{"formula": "AlH2(acac) adsorbed on Al/Cu-terminated θ-CuAl2(101)", "case": "acac: acetylacetonate", "xc": "rev-vdW-DF2", "maximum Al-O bond length within the adsorbate [angstrom]": 1.85, "maximum C-O bond length within the adsorbate [angstrom]": 1.48, "maximum Al-H bond length within the adsorbate [angstrom]": 1.81}
{"formula": "amorphous In-Ga mixed oxide with a molar In-to-Ga ratio of 2:1", "case": "O atom (bonded to 3 In and 1 Ga at 1.85 to 2.28 Å), non-defective cell, melt-quench realization 6", "xc": "r2SCAN", "remark": "such values missed their lab check; a learned potential made the glass", "¹⁷O quadrupole coupling C_Q (eQV_zz/h) [MHz]": -3.15, "electric field gradient asymmetry parameter": 0.69}
{"formula": "RuAl", "sg": "Pm-3m", "case": "F-O pair (F off-centre on a vacant Ru site and interstitial O), CsCl type structure, 108-site supercell, 4.54 Å apart, sharing no host neighbours, F beside 2 Al, O beside 2 Al and 4 Ru", "xc": "r2SCAN", "remark": "not checked against measurements; may include binding to the vacancy beside F; may not be converged with the k-mesh", "pair binding energy (positive when binding is favorable) [eV]": -0.013}
{"formula": "VN", "sg": "P-6m2", "case": "Fe migration by the vacancy mechanism, on V's site, paired with a vacancy of V", "xc": "r2SCAN", "remark": "this method missed its lab check", "activation energy of diffusion at a fixed vacancy concentration [eV]": 2.14}
{"formula": "ferroelectric TaLiO3", "sg": "#161", "case": "Be_{Ta}", "xc": "HSE06", "remark": "the carriers may be the host's own; a charge may not be stable; the host's gap is unsure", "ε(2+/3+) − E_v [eV]": 0.49, "E_c − ε(2+/3+) [eV]": 4.93}
{"formula": "InGaZnO4", "sg": "P2/m", "case": "Os on Ga's site, Ga and Zn ordered in rows, charge 0, spin 3/2, about Cs symmetry, nucleus: Ga with 5 O at 1.92 to 2.00 Å, 3.19 Å from the atom with the most spin", "xc": "DD-PBE0 on HSE06 geometries", "e²qQ/h for ⁶⁹Ga [MHz]": 14.3, "Voronoi spin population of the atom [electrons]": -0.002}
{"formula": "reaction Hf(N(CH3)2)Cp(NH)* + H* → HfCp(NH)* + HN(CH3)2* on Hf/N-terminated HfN(100)", "xc": "RPBE//rev-vdW-DF2", "remark": "a lower minimum lies just before the saddle", "E_TS − E_IS, with the reactants adsorbed separately as the initial state [eV]": 1.94}
{"formula": "rutile (TiO2)", "case": "substitutional vanadium impurity at the Ti site, charge 0, spin 1/2, about C2v symmetry, nucleus: O with 1 V at 1.73 Å and 2 Ti at 2.11 to 2.12 Å, 1.73 Å from the atom with the most spin", "xc": "PBEsol on HSE06 geometries", "remark": "its structure isn't quite that of the measured centre", "¹⁷O hyperfine coupling (A_xx + A_yy + A_zz)/3 [MHz]": 5.29, "A_dip(¹⁷O) (A∥ = A_iso + 2A_dip) [MHz]": 2.34, "¹⁷O nuclear quadrupole coupling e²Qq/h [MHz]": 0.66, "Voronoi spin population of the atom [electrons]": -0.041}
{"formula": "AlSb", "sg": "F-43m", "case": "Si on Al's site, charge -1, Si relaxed off the site, like an interstitial beside a vacancy, no free-carrier scattering", "xc": "r2SCAN + T-matrix and Boltzmann transport", "remark": "this method missed its lab check on dopants that give free carriers; the defect's scattering is probably a little low", "κ_lat(300 K) at a defect concentration of 1×10¹⁷ cm⁻³ [W/m-K]": 62.2, "lattice thermal conductivity (LTC) with 1 × 10^18 defects/cm^3 at T = 300 K [W/m-K]": 57.9, "phonon thermal conductivity at 300 K and a defect density of 1 × 10¹⁹ cm⁻³ [W/m-K]": 38.9, "lattice thermal conductivity at 300 K for a defect concentration of 1 × 10²⁰ cm⁻³ [W/m-K]": 15.0, "lattice thermal conductivity κ_L (300 K, 1e21 defects/cm³) [W/m-K]": 5.11}
{"formula": "wz-ZnO with Al and compensating vacancies on 8.33% and 4.17% of the cation lattice sites, respectively", "case": "stress-free, one Zn42Al4O48 SQS, homogeneous ferroelectric reversal along the path through the layered-hexagonal nonpolar reference", "xc": "r2SCAN+rVV10", "c-axis spontaneous polarization, half the polarization change on switching [μC cm⁻²]": 85.1, "average anion displacement during polarization switching, measured against the cations [angstrom]": 1.226, "mean effective charge of an anion over its switching displacement [e]": -2.00}
{"formula": "amorphous InGaZnO_x (In/Ga/Zn molar ratio 1/3/6)", "case": "O atom (bonded to 1 Ga and 2 Zn; to 2 Ga and 1 Zn without the defect; 1.93 Å from the defect) at an O vacancy (charge +2; the missing O was bonded to 1 Ga and 3 Zn; nearest metals Zn at 2.2 Å, Ga at 2.3 Å, Zn at 2.5 Å, Zn at 2.6 Å and Ga at 3.1 Å)", "xc": "r2SCAN", "remark": "not checked against measurements; a learned potential made the glass; includes a lasting rearrangement of the glass; without the cell's charged background, about 0.2 eV higher per unit of positive charge; with the core hole its sign may differ", "initial-state ΔBE(O 1s) vs. the O mean in the defect-free film [eV]": -0.28, "initial-state ΔBE(O 1s) vs. the same atom without the defect [eV]": -0.19}
{"formula": "zinc-blende GaP", "case": "Zr_{Ga}, charge -1, spin 1, about Td symmetry, nucleus: P with 4 Ga at 2.35 to 2.36 Å, 5.98 Å from the atom with the most spin, mean of 12 alike", "xc": "DD-PBE0 on HSE06 geometries", "remark": "a mean over unlike nuclei or directions", "Voronoi spin population of the atom [electrons]": 0.007}
{"formula": "hydroxylated hexagonal La2O3(0001) (10.0 OH/nm²)", "case": "N atom (in C4H12N2Ti; bonded to 2 C and Ti; accepting an H bond from O; one of 2 alike) of the adsorbed product of the step O-H* + O-Ti(NMe2)3* → (O)2Ti(NMe2)2* + HNMe2 (earlier: Ti(NMe2)4 binds at O-H and loses NMe2 as HNMe2), coverage 0.83 × 10¹⁴ cm⁻²", "xc": "HSE06 ΔSCF on r2SCAN+rVV10 geometries", "remark": "not checked against measurements; one of several forms of this termination; the surface is metastable, as it has a lower form; the product may have lower forms; a little less sure, as it converged slowly", "shift in nitrogen 1s binding energy from that of nitrogen bonded to 2 C and Ti in gaseous tetrakis(dimethylamino)titanium [eV]": -1.25}
{"formula": "a-Si3N4 surface at coverages of 4.3 nm⁻² for NH2 and 4.3 nm⁻² for NH", "case": "etch step (*N)SiF3 + HF(g) → *NH + SiF4(g) (HF breaking the last Si-N back bond, with a neighbouring group of the surface as the proton's relay; once the site has reacted with 2 HF), at the Si atom initially coordinated to three F at 1.57, 1.58 and 1.59 Å and one N at 1.68 Å, breaking the 1.68 Å bond, 1.16 nm² supercell", "xc": "RPBE//r2SCAN+rVV10", "remark": "r2SCAN+rVV10 missed its lab check on barriers; a higher saddle may lie on the way; its edge-sharing tetrahedra may be unusually reactive; one patch of a glass that a learned potential made; one site of one small amorphous model; the reference surface relaxed to a lower form; the surface is metastable, as it has a lower form", "E_a (from the adsorbed state) [eV]": 0.62, "barrier height relative to the separated reactants [eV]": 0.17, "reverse barrier height measured from the adsorbed product state [eV]": 1.26, "overall energy barrier (largest increase from any state to a subsequent one, including desorption) [eV]": 0.62}
{"formula": "ordered Hf0.5Zr0.5O2", "sg": "#7", "case": "Y_{Zr}, polar orthorhombic phase, Hf and Zr in alternate (001) planes, charge +1, spin 1, about C1 symmetry, nucleus: O with 1 Zr at 2.13 Å, 1 Hf at 2.19 Å and 1 Y at 2.38 Å, with the most spin", "xc": "HSE06", "remark": "a lower, rearranged state exists", "¹⁷O hyperfine coupling (A_xx + A_yy + A_zz)/3 [MHz]": -22.6, "A_dip(¹⁷O) (A∥ = A_iso + 2A_dip) [MHz]": -60.0, "¹⁷O nuclear quadrupole coupling e²Qq/h [MHz]": -13.8, "asymmetry parameter η": 0.18, "Voronoi spin population of the atom [electrons]": 0.798, "l = 0 projected spin population in the atom's PAW sphere [electrons]": 0.012}
{"formula": "gallium dangling bond back-bonded to three N atoms with an Br atom added, near the interface of SiO2 on the polar faces of GaN", "case": "0.7 Å deep in GaN, interface 1, Ga-face (0001) GaN/SiO2", "xc": "r2SCAN", "remark": "one site in one model; the site was built around H, so may be tight; a lower structure may be missing; the passivant doesn't stay bonded at the defect; the defect moves or rebonds away from this site; not checked against measurements", "passivation energy referenced to molecular Br2 (negative = exothermic, E_F at mid-gap of GaN) [eV]": -0.92, "passivation energy E_pass (HBr in, 1/2 H2 out, negative = exothermic) at midgap Fermi level of GaN [eV]": -0.39}
{"formula": "CdTe", "sg": "#216", "case": "fully relaxed (001)[110] shear deformation", "xc": "RPBE", "τ_true at shear strain γ = 21% [GPa]": 3.20, "τ_true at shear strain γ = 24.5% [GPa]": 3.50, "τ_true at shear strain γ = 26.7% [GPa]": 3.59, "τ_true at shear strain γ = 28% [GPa]": 3.58, "τ_true at shear strain γ = 28.9% [GPa]": 3.51, "τ_true at shear strain γ = 29.8% [GPa]": 3.32}
{"formula": "amorphous In-Zn mixed oxide with a molar In-to-Zn ratio of 2:1", "case": "nearest metal to an H on metal at an O vacancy holding one H (charge -1; with two electrons trapped on metals)", "xc": "LAK on r2SCAN geometries", "remark": "such values missed their lab check, which had only other elements; a learned potential made the glass; most sites may ionize in a larger cell; some sites aren't minima in HSE06; some sites include a lasting rearrangement of the glass; most sites are probably less stable than at charge +1", "site-averaged magnitude of C_Q for ¹¹⁵In (12 sites with In in that position) [MHz]": 257, "min. absolute ¹¹⁵In QCC (C_Q, 12 In sites) [MHz]": 95, "unsigned quadrupolar coupling C_Q of the ¹¹⁵In nucleus, greatest value among 12 sites where the species is In [MHz]": 432, "1σ scatter of absolute ¹¹⁵In C_Q values over 12 sites occupied by In [MHz]": 110, "average of abs(C_Q) for indium-115 over the 7 sites where it is bound to 4 O and 1 H [MHz]": 256, "average of abs(C_Q) for indium-115 over the 4 sites where it is bound to 5 O and 1 H [MHz]": 241}
{"formula": "XeF2 on the clean wurtzite ZnO(10-10) surface", "case": "molecularly adsorbed at 0.75 per nm²", "xc": "r2SCAN+rVV10", "remark": "at best metastable, as a reacted form is lower in r2SCAN+rVV10", "shortest F_ads–Zn_surf bond distance [angstrom]": 2.06, "largest adsorption-induced change in Xe-F bond length [angstrom]": 0.096}
{"formula": "alpha-Ge", "case": "Bi_{Ge}-N_{Ge} pair, energetically preferred configuration in each charge state", "xc": "r2SCAN", "relaxation volume in charge state 0 [Å^3]": -6.9, "rate of change of formation energy with (001) in-plane biaxial tensile strain at charge 0 [meV/%]": 40, "lowest slope of formation energy vs. tensile strain among defect orientations, uniaxial stress along [110], charge 0 [meV/%]": -40, "rate of change of the formation energy with uniaxial-stress tensile strain along [110], q = 0, highest value over orientations [meV/%]": 79}
{"formula": "amorphous InGaZnO_x (In/Ga/Zn molar ratio 5/1/6)", "case": "Zn atom (bonded to 4 O; 3.40 Å from the defect) at an O vacancy holding one H (charge -1; as H on metal; the missing O was bonded to 3 In and 1 Ga; nearest metals In at 2.2 Å, In at 2.6 Å, Ga at 2.7 Å, In at 2.8 Å and In at 3.3 Å)", "xc": "r2SCAN", "remark": "such values missed their lab check; a learned potential made the glass; it may ionize in a larger cell; metals trap two of the electrons, and in HSE06 such forms are almost never as stable as charge +1", "⁶⁷Zn NMR quadrupolar coupling parameter C_Q [MHz]": -22.8, "electric field gradient asymmetry parameter": 0.62}
{"formula": "a single Cu adatom on Al(111) with Ni in a quarter of its top layer", "xc": "transition-state theory on RPBE", "remark": "not checked against measurements; the adatom is only metastable, as it can enter the surface; the search for paths was incomplete; a lower route may have been missed; a lower site may have been missed; the adatom is metastable, as it's lower once it enters or rearranges the surface; the clean slab's structure differs between functionals; the added element's arrangement is assumed; the prefactor is assumed, and may be tenfold off", "single-path hopping rate in the second most favorable direction at 25 °C [s⁻¹]": 3.9e-14, "single-path hopping rate in the second most favorable direction at 100 °C [s⁻¹]": 9e-09, "single-path hopping rate in the second most favorable direction at 250 °C [s⁻¹]": 0.013, "single-path hopping rate in the second most favorable direction at 400 °C [s⁻¹]": 35}
{"formula": "Si(100)(2×1) with 0.5 ML OH and 0.5 ML H paired on each dimer, with OH confined to one side of the row", "case": "O atom (in a molecule with no bond to the surface; bonded to C; accepting 2 H bonds from O) of intact adsorbed benzaldehyde, coverage 0.85 × 10¹⁴ cm⁻²", "xc": "r2SCAN on r2SCAN+rVV10 geometries", "remark": "the surface is metastable, as it has a lower form; at best metastable, as a reacted form is lower; less sure, as electrons probably drifted into a level that the hole pulls down", "Bader charge on O in the core-hole state, including the charge of the hole [e]": -0.71, "screening electrons gained by the adsorbate with the core hole (Bader count, which overstates charge transfer)": 0.13}
{"formula": "amorphous HfO2 with 6.7 OH groups/nm²", "case": "N atom (in a molecule with no bond to the surface; bonded to H and 2 C) of intact adsorbed pyrrole, coverage 0.84 × 10¹⁴ cm⁻²", "xc": "r2SCAN ΔSCF on r2SCAN+rVV10 geometries", "remark": "not checked against measurements; one small patch, and a learned potential made the glass", "core-level N 1s binding-energy shift (relative to N bonded to H and 2 C in gaseous pyrrole) [eV]": -0.94, "initial-state part of the N 1s shift (relative to N bonded to H and 2 C in gaseous pyrrole) [eV]": 0.32, "final-state (screening) part of the N 1s shift (relative to N bonded to H and 2 C in gaseous pyrrole) [eV]": -1.26}